DFT results

- CsInHfF6 in P312: r2SCAN shifted to the HSE06 gap refractive index at 589 nm (across c) 1.57, refractive index at 589 nm (along c) 1.56